DFT results

[r2SCAN+U] FeMn2KO6 (No. 12), temperature: 300 (remark: without scattering by spins): lattice thermal conductivity along the most conductive direction at room temperature (BTE, r2SCAN+U) = 15.30 W/(m·K), r2SCAN+U BTE mean phonon thermal conductivity at room temperature neglecting phonon-isotope scattering = 10.82 W/(m·K), κL along a at room temperature (BTE, r2SCAN+U) = 15.30 W/(m·K), lattice contribution to the thermal conductivity along b at room temperature (Peierls–Boltzmann equation, r2SCAN with a Hubbard U correction) = 15.29 W/(m·K), c-axis lattice thermal conductivity at room temperature from the Boltzmann transport equation with r2SCAN+U = 2.67 W/(m·K)